crystal  space group  theory  remark  result
Ba3Ga2N4  C2/c  r2SCAN meta-GGA  -  46 component of the elastic stiffness tensor in Voigt notation 8.4 GPa
RbSF5  Pnma  r2SCAN meta-GGA  -  44 component of the elastic stiffness tensor in Voigt notation 6.5 GPa; 55 component of the elastic stiffness tensor in Voigt notation 4.5 GPa; 66 component of the elastic stiffness tensor in Voigt notation 11.6 GPa
Sc3Ni4Si4  Immm  r2SCAN meta-GGA  -  44 component of the elastic stiffness tensor in Voigt notation 92.7 GPa; 55 component of the elastic stiffness tensor in Voigt notation 99.5 GPa; 66 component of the elastic stiffness tensor in Voigt notation 111 GPa
MgTa4Rh5  P4/mmm  r2SCAN meta-GGA  -  11 component of the elastic stiffness tensor in Voigt notation 296 GPa; 12 component of the elastic stiffness tensor in Voigt notation 155 GPa; 13 component of the elastic stiffness tensor in Voigt notation 162 GPa; 33 component of the elastic stiffness tensor in Voigt notation 293 GPa; 44 component of the elastic stiffness tensor in Voigt notation 98.4 GPa; 66 component of the elastic stiffness tensor in Voigt notation 47.4 GPa
V6Rh5Pt  Immm  r2SCAN meta-GGA  -  44 component of the elastic stiffness tensor in Voigt notation 131 GPa; 55 component of the elastic stiffness tensor in Voigt notation 181 GPa; 66 component of the elastic stiffness tensor in Voigt notation 133 GPa
SrLaMgTaO6  Pc  r2SCAN meta-GGA  -  11 component of the elastic stiffness tensor in Voigt notation 276 GPa; 12 component of the elastic stiffness tensor in Voigt notation 92.9 GPa; 13 component of the elastic stiffness tensor in Voigt notation 112 GPa; 22 component of the elastic stiffness tensor in Voigt notation 234 GPa; 23 component of the elastic stiffness tensor in Voigt notation 90.7 GPa; 33 component of the elastic stiffness tensor in Voigt notation 249 GPa
Y5Sc4In4  I4/m  r2SCAN meta-GGA  elastically unstable  11 component of the elastic stiffness tensor in Voigt notation 59.7 GPa; 12 component of the elastic stiffness tensor in Voigt notation 53.9 GPa; 13 component of the elastic stiffness tensor in Voigt notation 48.1 GPa; 33 component of the elastic stiffness tensor in Voigt notation 91.0 GPa; 44 component of the elastic stiffness tensor in Voigt notation 52.0 GPa; 66 component of the elastic stiffness tensor in Voigt notation 37.5 GPa
Ti4AlN2  Cmcm  r2SCAN meta-GGA  -  44 component of the elastic stiffness tensor in Voigt notation 106 GPa; 55 component of the elastic stiffness tensor in Voigt notation 146 GPa; 66 component of the elastic stiffness tensor in Voigt notation 167 GPa
Rh4Zn3In  R-3m  r2SCAN meta-GGA  -  11 component of the elastic stiffness tensor in Voigt notation 309 GPa; 12 component of the elastic stiffness tensor in Voigt notation 135 GPa; 13 component of the elastic stiffness tensor in Voigt notation 121 GPa; 33 component of the elastic stiffness tensor in Voigt notation 315 GPa; 44 component of the elastic stiffness tensor in Voigt notation 69.6 GPa; 14 component of the elastic stiffness tensor in Voigt notation -22.9 GPa
AgMgVO4  Pnma  r2SCAN meta-GGA  -  11 component of the elastic stiffness tensor in Voigt notation 176 GPa; 12 component of the elastic stiffness tensor in Voigt notation 62.6 GPa; 13 component of the elastic stiffness tensor in Voigt notation 85.2 GPa; 22 component of the elastic stiffness tensor in Voigt notation 155 GPa; 23 component of the elastic stiffness tensor in Voigt notation 76.3 GPa; 33 component of the elastic stiffness tensor in Voigt notation 193 GPa
Ba3Pt7Ag2  R-3m  r2SCAN meta-GGA  -  11 component of the elastic stiffness tensor in Voigt notation 178 GPa; 12 component of the elastic stiffness tensor in Voigt notation 93.6 GPa; 13 component of the elastic stiffness tensor in Voigt notation 82.2 GPa; 33 component of the elastic stiffness tensor in Voigt notation 192 GPa; 44 component of the elastic stiffness tensor in Voigt notation 36.9 GPa; 14 component of the elastic stiffness tensor in Voigt notation 4.2 GPa
Y4SiAsTe2  P2/m  r²SCAN+rVV10  -  44 component of the elastic stiffness tensor in Voigt notation 59.2 GPa; 55 component of the elastic stiffness tensor in Voigt notation 59.1 GPa; 66 component of the elastic stiffness tensor in Voigt notation 48.4 GPa; 15 component of the elastic stiffness tensor in Voigt notation -19.4 GPa; 25 component of the elastic stiffness tensor in Voigt notation 19.2 GPa; 35 component of the elastic stiffness tensor in Voigt notation -0.2 GPa
MgSn2O3  Pnma  r2SCAN meta-GGA  -  44 component of the elastic stiffness tensor in Voigt notation 67.8 GPa; 55 component of the elastic stiffness tensor in Voigt notation 37.6 GPa; 66 component of the elastic stiffness tensor in Voigt notation 45.4 GPa
Sr2ZnBiAs  P21/m  r²SCAN+rVV10  -  11 component of the elastic stiffness tensor in Voigt notation 50.4 GPa; 12 component of the elastic stiffness tensor in Voigt notation 19.7 GPa; 13 component of the elastic stiffness tensor in Voigt notation 20.9 GPa; 22 component of the elastic stiffness tensor in Voigt notation 91.0 GPa; 23 component of the elastic stiffness tensor in Voigt notation 21.0 GPa; 33 component of the elastic stiffness tensor in Voigt notation 53.5 GPa
Sr2ZnAl3  Cm  r2SCAN meta-GGA  -  11 component of the elastic stiffness tensor in Voigt notation 89.9 GPa; 12 component of the elastic stiffness tensor in Voigt notation 22.7 GPa; 13 component of the elastic stiffness tensor in Voigt notation 17.1 GPa; 22 component of the elastic stiffness tensor in Voigt notation 99.9 GPa; 23 component of the elastic stiffness tensor in Voigt notation 27.3 GPa; 33 component of the elastic stiffness tensor in Voigt notation 87.7 GPa
InCr2F6  C2  r²SCAN+U  -  44 component of the elastic stiffness tensor in Voigt notation 11.3 GPa; 55 component of the elastic stiffness tensor in Voigt notation 10.1 GPa; 66 component of the elastic stiffness tensor in Voigt notation 12.3 GPa; 15 component of the elastic stiffness tensor in Voigt notation 2.9 GPa; 25 component of the elastic stiffness tensor in Voigt notation -4.0 GPa; 35 component of the elastic stiffness tensor in Voigt notation -1.4 GPa
Nd(ClO4)3  P63/m  r2SCAN meta-GGA  -  11 component of the elastic stiffness tensor in Voigt notation 37.1 GPa; 12 component of the elastic stiffness tensor in Voigt notation 16.8 GPa; 13 component of the elastic stiffness tensor in Voigt notation 29.1 GPa; 33 component of the elastic stiffness tensor in Voigt notation 83.6 GPa; 44 component of the elastic stiffness tensor in Voigt notation 25.4 GPa
Ba2Ca2Ga3  C2/m  r2SCAN meta-GGA  -  11 component of the elastic stiffness tensor in Voigt notation 50.4 GPa; 12 component of the elastic stiffness tensor in Voigt notation 12.7 GPa; 13 component of the elastic stiffness tensor in Voigt notation 11.2 GPa; 22 component of the elastic stiffness tensor in Voigt notation 30.8 GPa; 23 component of the elastic stiffness tensor in Voigt notation 16.9 GPa; 33 component of the elastic stiffness tensor in Voigt notation 45.4 GPa
C10H15Cl  P-1  r²SCAN+rVV10  -  24 component of the elastic stiffness tensor in Voigt notation 1.1 GPa; 25 component of the elastic stiffness tensor in Voigt notation -0.3 GPa; 26 component of the elastic stiffness tensor in Voigt notation -0.2 GPa; 34 component of the elastic stiffness tensor in Voigt notation -1.5 GPa; 35 component of the elastic stiffness tensor in Voigt notation 1.3 GPa; 36 component of the elastic stiffness tensor in Voigt notation -0.7 GPa
Mo8Fe  I4/mmm  r2SCAN meta-GGA  -  11 component of the elastic stiffness tensor in Voigt notation 428 GPa; 12 component of the elastic stiffness tensor in Voigt notation 170 GPa; 13 component of the elastic stiffness tensor in Voigt notation 161 GPa; 33 component of the elastic stiffness tensor in Voigt notation 450 GPa; 44 component of the elastic stiffness tensor in Voigt notation 107 GPa; 66 component of the elastic stiffness tensor in Voigt notation 103 GPa
Ba3ZrS5  I4/mcm  r²SCAN+rVV10  -  11 component of the elastic stiffness tensor in Voigt notation 65.5 GPa; 12 component of the elastic stiffness tensor in Voigt notation 19.9 GPa; 13 component of the elastic stiffness tensor in Voigt notation 32.6 GPa; 33 component of the elastic stiffness tensor in Voigt notation 76.3 GPa; 44 component of the elastic stiffness tensor in Voigt notation 29.4 GPa; 66 component of the elastic stiffness tensor in Voigt notation 24.0 GPa
Ca2Cu4ZnSi3  P-4m2  r2SCAN meta-GGA  -  11 component of the elastic stiffness tensor in Voigt notation 175 GPa; 12 component of the elastic stiffness tensor in Voigt notation 25.1 GPa; 13 component of the elastic stiffness tensor in Voigt notation 78.4 GPa; 33 component of the elastic stiffness tensor in Voigt notation 143 GPa; 44 component of the elastic stiffness tensor in Voigt notation 50.7 GPa; 66 component of the elastic stiffness tensor in Voigt notation 35.6 GPa
CaYCuSeS2  Cmcm  r2SCAN meta-GGA  elastically unstable  44 component of the elastic stiffness tensor in Voigt notation -5.1 GPa; 55 component of the elastic stiffness tensor in Voigt notation 32.7 GPa; 66 component of the elastic stiffness tensor in Voigt notation 35.6 GPa
Ca13Pd2  P-1  r2SCAN meta-GGA  -  44 component of the elastic stiffness tensor in Voigt notation 12.9 GPa; 55 component of the elastic stiffness tensor in Voigt notation 10.7 GPa; 66 component of the elastic stiffness tensor in Voigt notation 10.0 GPa; 14 component of the elastic stiffness tensor in Voigt notation 1.4 GPa; 15 component of the elastic stiffness tensor in Voigt notation -1.8 GPa; 16 component of the elastic stiffness tensor in Voigt notation 2.4 GPa